Crystal; Symmetry; Case; Theory; min. optical phonon freq. at Γ (imag. as negative) [cm-1]
Be₂HgZn₃Te₆ (beryllium mercury zinc telluride); P3m1, No. 156; -; GGA-PBEsol; 18.82
In3Al2P2Bi3; R3m; on the lattice of In3Al2P2Sb3; GGA-PBEsol; 13.06
HfPb₂GeO₈; Cmm2, No. 35; -; r2SCAN meta-GGA; 70.24
Y₂Pd₄SnSi₃ (yttrium palladium tin silicide); Amm2, No. 38; in the unit cell of Y₂Mn₄SnSi₃; GGA-PBEsol; 74.07